| crystal | space group | case | theory | remark | result |
|---|---|---|---|---|---|
| Mn4P3 | C2/m | 9 GPa | PBEsol+DMFT | - | computed electronic band gap 0.00 eV |
| CaFeN3 | Cmcm | - | DFT (PBEsol) | - | computed electronic band gap 0.00 eV |
| ZrMnGaC | P-6m2 | fixed TiMnGaC cell | DFT (PBEsol) | - | average nearest-neighbor distance ⟨d_NN⟩ 2.161 angstrom; mean distance d_avg of the 3 nearest atoms from the Zr site 2.216 angstrom |
| SmTi2AlN | P4/mmm | 3 GPa | DFT (PBEsol) | - | a 4.147 angstrom; c-axis length 4.653 angstrom; density 5.957 g cm⁻³; average nearest-neighbor distance ⟨d_NN⟩ 2.296 angstrom; distance from samarium to the closest atom in its first coordination shell 2.327 angstrom; longest Sm bond length in the first coordination shell 2.327 angstrom |
| HfPd5 | Cmmm | - | hybrid DFT (HSE06) | - | E_form -0.78 eV atom⁻¹ |
| C10H6Cl2AuI4N2 | P-1 | biaxial ε_∥ = -1%, (001) plane | HSE06+D3(BJ) | - | volume 17.2 Å³/atom |
| CsScMnI6 | P312 | - | hybrid DFT (HSE06) | - | computed electronic band gap 3.25 eV |
| C16H8N2 | P-1 | - | r2SCAN+D3(BJ) | - | computed minimum vertical band gap 1.603 eV |
| ZrNbSi2Bi2 | P4mm | - | DFT (PBEsol) | - | volume 20.0 Å³/atom |
| SrZrIrAl | F-43m | - | DFT (r2SCAN) | - | effective mass of electrons 0.26 m0 |
| InGa3AsSb3 | Amm2 | - | DFT (PBEsol) | - | G_H 28.35 GPa; Hill-averaged Young's modulus 72.01 GPa; Poisson's ratio from the Hill-averaged bulk and shear moduli 0.270; hardness (Vickers, empirical estimate) 4.281 GPa; longitudinal sound velocity v_l (polycrystalline) 4.020 km/s; v_t (polycrystal) 2.256 km/s |
| ordered ScAs0.5Sb0.5 | R-3m | - | DFT (r2SCAN) | - | volume 23.0 Å³/atom |
| HfRhIn5 | P4/mmm | - | DFT (r2SCAN) | - | a 4.570 angstrom; c-axis length 7.231 angstrom; density 9.407 g cm⁻³; average nearest-neighbor distance ⟨d_NN⟩ 2.842 angstrom; distance from rhodium to the closest atom in its first coordination shell 2.733 angstrom; longest Rh bond length in the first coordination shell 2.733 angstrom |
| RuCoCuAl | P4mm | under +1.5% shear between [001] and [110] | PBEsol+DMFT | - | maximum PM-phase persistent d-shell moment 0.509 μB; largest instantaneous d-electron local moment 1.496 μB; quasiparticle mass enhancement 1.602 |
| Sc3As2S | P63/mmc | - | PET-OMat-S (machine-learned potential) | without LO-TO splitting | maximum zone-center phonon frequency (no LO-TO splitting) 280 cm^-1 |
| ScTaZn4 | P6_3mc | - | HISS | - | volume 15.7 Å³/atom |